DFT results

NaCaLuF6 (P3, No. 143) by vdW-DF-cx → formation energy -4.09 eV/atom
MgCN2 (R-3m) by r2SCAN+rVV10 → highest zone-centre vibration of the computed cell 2144 cm⁻¹